Calculated properties

[DFT (LDA)] tetragonal Ba2MgAl7 (P-4m2, No. 115) (remark: doubtful): density of states within about 0.2 eV of the Fermi level = 0.281 states/eV per atom
[PET-OMat-S (machine-learned potential)] Ga4Se3S5 (P1): volume = 25.3 Å³ per atom